Simulation summary

Within DFT (r2SCAN), Cr<sub>3</sub>AlMg<sub>2</sub>S<sub>8</sub> [R-3m, rhombohedral] is found to have an electron DOS effective mass of 5.1 m_0, an effective density of states in the conduction band at 300 K of 2.9e+20 per cm³, an energy difference from the first conduction band to the next with the same spin of 0.01 eV, a hole mass of 4.0 m_0, a hole density-of-states effective mass of 10 m_0 and an effective density of states in the valence band at 300 K of 8e+20 per cm³. Within r²SCAN+rVV10, MoRbCsSe<sub>4</sub> [P2<sub>1</sub>/m, monoclinic] is found to have an electron DOS effective mass of 4.2 m_0, an effective density of states in the conduction band at 300 K of 2.2e+20 per cm³, an energy separation between the two lowest conduction bands of 0.00 eV, a hole mass of 1.1 m_0, a hole density-of-states effective mass of 2.4 m_0 and an effective density of states in the valence band at 300 K of 9.2e+19 per cm³. Within r²SCAN+rVV10, NiRb<sub>2</sub>Sb<sub>2</sub> [Cmcm, orthorhombic] is found to have an electron DOS effective mass of 1.3 m_0, an effective density of states in the conduction band at 300 K of 3.5e+19 per cm³, an energy separation between the two lowest conduction bands of 0.17 eV, a hole mass of 6.4 m_0, a hole density-of-states effective mass of 12 m_0 and an effective density of states in the valence band at 300 K of 1.1e+21 per cm³. Na<sub>4</sub>H<sub>3</sub>Cl [R-3m, rhombohedral] was studied in DFT (r2SCAN), where its electron DOS effective mass equals 1.4 m_0, its effective density of states in the conduction band at 300 K equals 4.1e+19 per cm³, its energy separation between the two lowest conduction bands equals 0.62 eV, its hole mass equals 3.6 m_0, its hole density-of-states effective mass equals 14 m_0 and its effective density of states in the valence band at 300 K equals 1.3e+21 per cm³. In<sub>2</sub>LiAsSe<sub>2</sub> [I-4m2, tetragonal] was studied in r²SCAN+rVV10, where its electron DOS effective mass equals 0.12 m_0, its effective density of states in the conduction band at 300 K equals 1e+18 per cm³, its energy separation between the two lowest conduction bands equals 1.72 eV, its hole mass equals 0.63 m_0, its hole density-of-states effective mass equals 1.5 m_0 and its effective density of states in the valence band at 300 K equals 4.7e+19 per cm³. Within r²SCAN+rVV10, C14H15NO3 [P21] is found to have an electron DOS effective mass of 6.4 m_0, an effective density of states in the conduction band at 300 K of 4.1e+20 per cm³, an energy separation between the two lowest conduction bands of 0.03 eV, a hole mass of 12 m_0, a hole density-of-states effective mass of 6.6 m_0 and an effective density of states in the valence band at 300 K of 4.3e+20 per cm³. Tl4Y3BiS8 [R-3m] was studied in r²SCAN+rVV10, where its electron DOS effective mass equals 0.68 m_0, its effective density of states in the conduction band at 300 K equals 1.4e+19 per cm³, its energy separation between the two lowest conduction bands equals 0.00 eV, its hole mass equals 0.40 m_0, its hole density-of-states effective mass equals 0.42 m_0 and its effective density of states in the valence band at 300 K equals 6.9e+18 per cm³. BaSb [P-6m2, hexagonal] was studied in r²SCAN+rVV10, where its electron DOS effective mass equals 0.38 m_0, its effective density of states in the conduction band at 300 K equals 5.8e+18 per cm³, its energy separation between the two lowest conduction bands equals 2.22 eV, its hole mass equals 0.76 m_0, its hole density-of-states effective mass equals 1.2 m_0 and its effective density of states in the valence band at 300 K equals 3.5e+19 per cm³. Within r²SCAN+U, SrFeCmO<sub>4</sub> [I4mm, tetragonal] is found to have an electron DOS effective mass of 17 m_0, an effective density of states in the conduction band at 300 K of 1.8e+21 per cm³, an energy difference from the first conduction band to the next with the same spin of 0.00 eV, a hole mass of 0.96 m_0, a hole density-of-states effective mass of 3.1 m_0 and an effective density of states in the valence band at 300 K of 1.4e+20 per cm³. Within r²SCAN+rVV10, chalconatronite (Na<sub>2</sub>Cu(CO<sub>3</sub>)<sub>2</sub>·3H<sub>2</sub>O) is found to have an electron DOS effective mass of 8.1 m_0, an effective density of states in the conduction band at 300 K of 5.7e+20 per cm³, an energy difference from the first conduction band to the next with the same spin of 0.00 eV, a separation between E<sub>c</sub>↑ and E<sub>c</sub>↓ of 2.61 eV, a hole mass of 18 m_0 and a hole density-of-states effective mass of 14 m_0. Within r²SCAN+rVV10, Nb2Se9 [C2/c] is found to have an electron DOS effective mass of 1.9 m_0, an effective density of states in the conduction band at 300 K of 6.7e+19 per cm³, an energy separation between the two lowest conduction bands of 0.00 eV, a hole mass of 3.8 m_0, a hole density-of-states effective mass of 4.7 m_0 and an effective density of states in the valence band at 300 K of 2.6e+20 per cm³. Within DFT (r2SCAN), BaPdRhO6 [P312] is found to have an electron DOS effective mass of 11 m_0, an effective density of states in the conduction band at 300 K of 8.6e+20 per cm³, an energy difference from the first conduction band to the next with the same spin of 0.32 eV, a hole mass of 1.9 m_0, a hole density-of-states effective mass of 3.8 m_0 and an effective density of states in the valence band at 300 K of 1.9e+20 per cm³. TlHgO<sub>5</sub>P [C2/c, monoclinic] was studied in DFT (r2SCAN), where its electron DOS effective mass equals 0.36 m_0, its effective density of states in the conduction band at 300 K equals 5.5e+18 per cm³, its energy separation between the two lowest conduction bands equals 2.73 eV, its hole mass equals 1.5 m_0, its hole density-of-states effective mass equals 1.5 m_0 and its effective density of states in the valence band at 300 K equals 4.6e+19 per cm³. Within DFT (r2SCAN), AlLa<sub>2</sub>P<sub>3</sub> [C2/c, monoclinic] is found to have an electron DOS effective mass of 1.1 m_0, an effective density of states in the conduction band at 300 K of 2.9e+19 per cm³, an energy separation between the two lowest conduction bands of 0.00 eV, a hole mass of 0.57 m_0, a hole density-of-states effective mass of 0.68 m_0 and an effective density of states in the valence band at 300 K of 1.4e+19 per cm³. Within DFT (r2SCAN), niobium dioxyfluoride [Ima2, orthorhombic] is found to have an electron DOS effective mass of 2.7 m_0, an effective density of states in the conduction band at 300 K of 1.1e+20 per cm³, an energy separation between the two lowest conduction bands of 0.40 eV, a hole mass of 2.4 m_0, a hole density-of-states effective mass of 6.7 m_0 and an effective density of states in the valence band at 300 K of 4.3e+20 per cm³. Bi2ZnTiO6 [P4mm] was studied in DFT (r2SCAN), where its electron DOS effective mass equals 0.39 m_0, its effective density of states in the conduction band at 300 K equals 6.2e+18 per cm³, its energy separation between the two lowest conduction bands equals 0.86 eV, its hole mass equals 0.95 m_0, its hole density-of-states effective mass equals 2.6 m_0 and its effective density of states in the valence band at 300 K equals 1.1e+20 per cm³. Within r²SCAN+rVV10, Cs4La3PuTe8 [R-3m] is found to have an electron DOS effective mass of 8.2 m_0, an effective density of states in the conduction band at 300 K of 5.9e+20 per cm³, an energy difference from the first conduction band to the next with the same spin of 0.00 eV, a separation between E<sub>c</sub>↑ and E<sub>c</sub>↓ of 0.68 eV, a hole mass of 6.5 m_0 and a hole density-of-states effective mass of 2.4 m_0. C<sub>13</sub>H<sub>19</sub>N<sub>3</sub>O<sub>5</sub> [P2<sub>1</sub>, monoclinic] was studied in r²SCAN+rVV10, where its electron DOS effective mass equals 13 m_0, its effective density of states in the conduction band at 300 K equals 1.1e+21 per cm³, its energy separation between the two lowest conduction bands equals 0.00 eV, its hole mass equals 4.7 m_0, its hole density-of-states effective mass equals 4.3 m_0 and its effective density of states in the valence band at 300 K equals 2.3e+20 per cm³. Within r²SCAN+U, Na2MgMn2O6 [C2/m] is found to have an electron DOS effective mass of 2.5 m_0, an effective density of states in the conduction band at 300 K of 9.7e+19 per cm³, an energy difference from the first conduction band to the next with the same spin of 0.30 eV, a separation between E<sub>c</sub>↑ and E<sub>c</sub>↓ of 0.88 eV, a hole mass of 4.4 m_0 and a hole density-of-states effective mass of 2.6 m_0. PmLaBr<sub>5</sub> [P2<sub>1</sub>/m, monoclinic] was studied in r²SCAN+rVV10, where its electron DOS effective mass equals 2.9 m_0, its effective density of states in the conduction band at 300 K equals 1.2e+20 per cm³, its energy difference from the first conduction band to the next with the same spin equals 0.01 eV, its hole mass equals 11 m_0, its hole density-of-states effective mass equals 9.5 m_0 and its effective density of states in the valence band at 300 K equals 7.3e+20 per cm³. MgTl<sub>2</sub>KF<sub>5</sub> [Immm, orthorhombic] was studied in DFT (r2SCAN), where its electron DOS effective mass equals 1.5 m_0, its effective density of states in the conduction band at 300 K equals 4.7e+19 per cm³, its energy separation between the two lowest conduction bands equals 0.06 eV, its hole mass equals 4.1 m_0, its hole density-of-states effective mass equals 7.2 m_0 and its effective density of states in the valence band at 300 K equals 4.8e+20 per cm³. VTiKBr<sub>6</sub> [C2/c, monoclinic] was studied in r²SCAN+U+rVV10, where its electron DOS effective mass equals 9.5 m_0, its effective density of states in the conduction band at 300 K equals 7.4e+20 per cm³, its energy difference from the first conduction band to the next with the same spin equals 0.00 eV, its separation between E<sub>c</sub>↑ and E<sub>c</sub>↓ equals 0.73 eV, its hole mass equals 22 m_0 and its hole density-of-states effective mass equals 12 m_0. Cu(NH3)2CO3 [P21/c] was studied in r²SCAN+rVV10, where its electron DOS effective mass equals 27 m_0, its effective density of states in the conduction band at 300 K equals 3.6e+21 per cm³, its energy difference from the first conduction band to the next with the same spin equals 0.00 eV, its hole mass equals 20 m_0, its hole density-of-states effective mass equals 18 m_0 and its effective density of states in the valence band at 300 K equals 2e+21 per cm³. AgInB<sub>2</sub>F<sub>8</sub> [P-3, trigonal] was studied in DFT (r2SCAN), where its electron DOS effective mass equals 0.79 m_0, its effective density of states in the conduction band at 300 K equals 1.7e+19 per cm³, its energy separation between the two lowest conduction bands equals 1.96 eV, its hole density-of-states effective mass equals 40 m_0, its effective density of states in the valence band at 300 K equals 6.3e+21 per cm³ and its E(VB) − E(VB−1) equals 0.00 eV.